DFT results

the reaction Rh(acac)(cod)* → Rh(CH3C(O)CHC(CH2)O)(cod)* + H* on Rh(211) precovered with 7.3 CO per nm² (1.78 nm² cell, acac: acetylacetonate, cod: 1,5-cyclooctadiene) was studied in r2SCAN+rVV10//rev-vdW-DF2 (remark: the same calculation in rev-vdW-DF2 missed its lab check on clean surfaces' barriers; the barrier may be too high, as the path starts above the reactants' lowest state; the slab's lower magnetic state isn't used), where its activation barrier from the adsorbed reactant equals 0.59 eV, its energy of the transition state relative to the gas-phase reactant equals -2.08 eV and its energy of the transition state less that on the clean surface, both relative to the gas equals 1.80 eV.

Within r2SCAN+rVV10//rev-vdW-DF2, the reaction H2O* → OH* + H* on Ru(0001) precovered with 11.8 F per nm² (1.02 nm² cell) (remark: the same calculation in rev-vdW-DF2 missed its lab check on clean surfaces' barriers; the barrier may be too high, as the path starts above the reactants' lowest state) is found to have an activation barrier from the adsorbed reactant of 2.55 eV, a reverse activation barrier from the separately adsorbed products of 1.04 eV, an energy of the transition state relative to the gas-phase reactant of 1.01 eV and an energy of the transition state less that on the clean surface, both relative to the gas of 0.88 eV.

Within optB88-vdW//rev-vdW-DF2, the decomposition of surface-bound MoOCl4 to surface-bound MoOCl3 and Cl on Mo(110) with 14.3 coadsorbed Al atoms per nm² (lateral cell area: 1.12 nm²) (remark: the same calculation in rev-vdW-DF2 missed its lab check on clean surfaces' barriers; it may split as it lands) is found to have an activation barrier from the adsorbed reactant of 0.21 eV.

Within RPBE//rev-vdW-DF2, the surface reaction CF3C(O)CO_ads → CF3CO_ads + CO_ads over Ir(100) is found to have an activation barrier from the adsorbed reactant of 0.02 eV.